DFT results

We ran DFT-r2SCAN on Al₂In₄Ba₃ (C2/m) and found that its shear modulus is 23.7 GPa, its Young's modulus is 58.2 GPa, its Poisson ratio is 0.22, its density is 4.93 g/cm³, its hydrostatic bulk modulus is 34.2 GPa and its universal anisotropy index is 0.18.
When TiCoKS₃ (P2₁/m) is calculated with DFT-r2SCAN, the calculated least direct gap is 0.48 eV.
We ran r2SCAN+rVV10 on Pb₃O₂I₂ (Pnma) and found that its mean Bader charge (Pb) is 1.22 e, its mean Bader charge (O) is -1.24 e and its mean Bader charge (I) is -0.60 e.
We ran DFT-r2SCAN on V14MoIr (P4/mmm) and found that its volume is 13 Å³ per atom.
When Al₉Ni₂Ba (P6/mmm) is calculated with DFT-r2SCAN, the plasma frequency is 3.95 eV, the rms Fermi velocity is 5.78 ×10⁵ m/s, the resistivity times mean free path is 19.7 ×10⁻¹⁶ Ω m², the lowest plasma frequency is 3.77 eV, the highest plasma frequency is 4.30 eV and the resistivity times mean free path along best axis is 16.8 ×10⁻¹⁶ Ω m².
When Pt₅NiSc₆ (Cmmm) is calculated with DFT-r2SCAN, the bulk modulus is 142 GPa.
We ran DFT-r2SCAN on Pt₃Zr (P6₃/mmc) and found that its absorption of a small sphere in water (400 to 700 nm) is 8.7 μm²/μm³ and its absorption of a small sphere in water (700 to 1350 nm) is 2.5 μm²/μm³.
We ran DFT-r2SCAN on InZrHf₆ (Amm2) and found that its states at the Fermi level per eV per atom of its element (Hf 5d) is 0.78, its states at the Fermi level per eV per atom of its element (Zr 4d) is 0.73, its states at the Fermi level per eV per atom of its element (In 5s) is 0.012 and its states at the Fermi level per eV per atom of its element (In 5p) is 0.27.